Calculated properties

Hf3 Sb3 Ti2 [P63/mcm, no. 193] | HSE06 | formation energy per atom: -0.6 eV atom⁻¹
GaAlNP [P-4m2], O substituting for N, 1 in 8 | PBEsol | density of states N(E) averaged over approximately E_F ± 0.4 eV: 0.067 states/eV per atom
Cl6 Cs2 K1 V1 [Fm-3m, no. 225], substitutional manganese on the vanadium site (Mn(V)), 1 in 4 | vdW-DF-C09 | spin polarization near E_F: 100 % | M_tot per cell: 10 μ_B | maximum spin magnetic moment on a single atom: 4.102 μ_B
S1 Se1 W1 [Pnma, no. 62], two-dimensional crystal, 1 layer | LDA | valence band maximum below the vacuum level: 5.6 eV
Ba5 Bi2 O2 [C2/m, no. 12], (110) surface, 10.3 Å film | HSE06 | valence band maximum below the vacuum level: 3.5 eV
B2 OsAl, (110) surface, 6.4 Å film | optB88-vdW | work function Φ: 5.1 eV
Al3 Cu4 [R3m, no. 160], substitutional zinc on the aluminum site (ZnAl) (site 3 of 3), 16.7% Zn | PBEsol | density of states N(E) averaged over approximately E_F ± 0.4 eV: 0.284 states/eV per atom
Ag5 Ga6 Mg1 [C2/m, no. 12] | LDA | density of states N(E) averaged over approximately E_F ± 0.4 eV: 0.322 states/eV per atom